Calculated properties

formula, symmetry, case, functional, remark, highest Γ-point phonon frequency [cm-1], measured
BeInAlTeSe3, P1, at 6 GPa, DFT (PBEsol), without LO-TO splitting, 526, -
Mg2Cd3S3Te2, R3m, +1.6% uniaxial strain along [11-20], DFT (PBEsol), without LO-TO splitting, 361, -
Li2AgPS4, I-42m, -, MACE-MPA-0 (machine-learned potential), without LO-TO splitting, 477, -
In3Al2AsSb4, R3m, at 1 GPa, r2SCAN meta-GGA, without LO-TO splitting, 356, -
Sr2Ir2AlSi, P4mm, -1.5% biaxial strain in the (001) plane, r2SCAN meta-GGA, without LO-TO splitting, 374, -
TiSnS4, I-4, -, PET-OMat-S (machine-learned potential), without LO-TO splitting, 402, -
SrNiAgGa, R3m, -, r2SCAN meta-GGA, without LO-TO splitting, 203, -
tetragonal perovskite PbTiO3, -, +3% shear strain between [110] and [001], DFT (PBEsol), doubtful: it relaxed to a cell whose proportions differ from the given one's by over 8%; without LO-TO splitting, 678, "unstrained PbTiO3 (tetragonal, P4mm): highest zone-centre phonon = 794 cm⁻¹ (single crystal, A1(LO3) mode, Raman)"